Computed values

With hybrid DFT (HSE06), we obtain for TaV3Ga2C2 (P3m1) an electronic density of states near the Fermi level (within about 0.2 eV) of 0.430 states/eV per atom.
Calculations on an AuCu4(110) slab (I4/m) (16.5 Å film) with HISS yield an electronic density of states near the Fermi level (within about 0.2 eV) of 0.221 states/eV per atom.
With DFT (PBEsol), we obtain for the (001) surface of NbWMo (C2/m) (9.0 Å film) an electronic density of states near the Fermi level (within about 0.2 eV) of 0.836 states/eV per atom.
With DFT (r2SCAN), we obtain for a HfNbIn(110) slab (I4mm) (7.5 Å film) an electronic density of states near the Fermi level (within about 0.2 eV) of 1.302 states/eV per atom.
With optB88-vdW, we obtain for an AuSnAs(11-20) slab (P3m1) (3.9 Å film) an electronic density of states near the Fermi level (within about 0.2 eV) of 0.664 states/eV per atom.
With DFT-LDA, we obtain for a HfTaSi(100) slab (P4/nmm) (9.5 Å film) an electronic density of states near the Fermi level (within about 0.2 eV) of 0.822 states/eV per atom.
With v2-sregTM, we obtain for a (10-11)-oriented film of IrPd2Sn4 (about 11 Å thick (on the ordered crystal's own axes), with Ga for the outermost Sn) an electronic density of states near the Fermi level (within about 0.2 eV) of 0.379 states/eV per atom.
With DFT (PBEsol), we obtain for a Pd3Au3Cu2(100) slab (Immm) (9.8 Å film) an electronic density of states near the Fermi level (within about 0.2 eV) of 0.522 states/eV per atom.
With DFT (PBEsol), we obtain for Cu2GeSSe2 (Imm2) an electronic density of states near the Fermi level (within about 0.2 eV) of 0.184 states/eV per atom, a Hill shear modulus of 28.84 GPa, a polycrystalline Young's modulus (Hill) of 76.66 GPa, a ν_VRH of 0.329, a speed of sound (longitudinal, polycrystalline) of 4.588 km/s and a transverse wave speed cT in a polycrystalline solid of 2.316 km/s.
Calculations on Hf4CoAg (P4/mmm) with hybrid DFT (HSE06) yield an electronic density of states near the Fermi level (within about 0.2 eV) of 0.389 states/eV per atom, a spin polarisation in the vicinity of the Fermi level of -32.26 % and a largest atomic spin magnetic moment of 1.641 μ_B.
Calculations on the (010) surface of FePt3Cu2 (Cmmm) (17.5 Å film) with DFT (r2SCAN) yield an electronic density of states near the Fermi level (within about 0.2 eV) of 0.428 states/eV per atom, a spin polarisation in the vicinity of the Fermi level of -30.26 % and a largest atomic spin magnetic moment of 3.596 μ_B.
With DFT (PBEsol), we obtain for TiWP2 (P-3m1) an electronic density of states near the Fermi level (within about 0.2 eV) of 0.409 states/eV per atom, an average vF of 3.285 10⁵ m/s, a Hill shear modulus of 133.2 GPa, a polycrystalline Young's modulus (Hill) of 326.4 GPa, a C11 of 292.1 GPa and a C12 of 101.0 GPa.